DFT results

DFT-PBEsol predicts that B substituting for N (site 4 of 4) in Nb<sub>5</sub>WC<sub>2</sub>N<sub>4</sub> (No. 156) (substituted fraction x = 1/16) has a substitution energy of 3.52 eV.
DFT-PBEsol predicts that the (010) surface of Cd4HgTe5 (Cm) (9.2 Å film) has a valence band maximum below the vacuum level of 5.20 eV.
r²SCAN+D3(BJ) gives P2Se3 (C2/m) a V/N of 22.5 Å3/atom.
DFT-HSE06 predicts that AlB<sub>4</sub>P<sub>3</sub>As<sub>2</sub> (No. 160) has a theoretical largest spacing between adjacent energy levels near the Fermi level of 0.928 eV and a theoretical energy gap between occupied and unoccupied states of 0.928 eV.